{"formula": "zinc-blende GeSi", "case": "interstitial Fe, ordered host lattice, charge-neutral defect, N↑ − N↓ = 2", "xc": "HSE06 (partly with r²SCAN force constants) + T-matrix and Boltzmann transport", "remark": "the same calculation in r2SCAN missed its lab check; leaves out scattering by the defect's spin or reorientation; from a small supercell, whose images affect the defect strongly; the real, disordered material conducts heat much less well", "lattice thermal conductivity (LTC) with 1 × 10^17 defects/cm^3 at T = 300 K [W/(m·K)]": 133, "phonon thermal conductivity at 300 K and a defect density of 1 × 10¹⁸ cm⁻³ [W/(m·K)]": 131, "phonon contribution to the thermal conductivity at 300 K with 1 × 10¹⁹ defects per cm³ [W/(m·K)]": 120, "lattice heat conductivity for 1 × 10²⁰ defects per cubic centimetre at 300 K [W/(m·K)]": 74.6, "κL at 300 K with 1 × 10²¹ defects/cm³ [W/(m·K)]": 29.1}
{"formula": "cubic BP", "case": "Mg atom occupying a B lattice site, charge state -1, free-carrier scattering neglected, defect concentration 1 × 10²⁰ cm⁻³", "xc": "r²SCAN + T-matrix and Boltzmann transport", "remark": "this method missed its lab check on dopants that give free carriers", "kL (T = 300 K, boundary scattering length 20 nm) [W/(m·K)]": 25.4, "kL (T = 300 K, boundary scattering length 100 nm) [W/(m·K)]": 53.6, "kL (T = 300 K, boundary scattering length 1000 nm) [W/(m·K)]": 90.5}
{"formula": "ZnInGaO4", "sg": "R3m, No. 160", "case": "B atom occupying a Zn lattice site, ordered structure, +1 charge state, defect concentration 1×10²⁰ cm⁻³, electron-phonon scattering neglected", "xc": "HSE06 (partly with r²SCAN force constants) + T-matrix and Boltzmann transport", "remark": "the same calculation in r2SCAN missed its lab check on dopants that give free carriers; the defect's scattering is probably a little low; the real, disordered material conducts heat much less well", "lattice thermal conductivity perpendicular to the c axis at 300 K [W/(m·K)]": 20.8, "κph(300 K) along c [W/(m·K)]": 15.0}
{"formula": "zinc-blende GaAs", "sg": "F-43m", "case": "F on As's site, charge +2, F relaxed off the site, no free-carrier scattering, 1e20 defects/cm³", "xc": "HSE06 (partly with r²SCAN force constants) + T-matrix and Boltzmann transport", "remark": "the same calculation in r2SCAN missed its lab check on dopants that give free carriers; the defect's scattering is probably a little low", "κ_lat at 300 K with the defect modeled as a pure force-constant perturbation [W/(m·K)]": 18.2}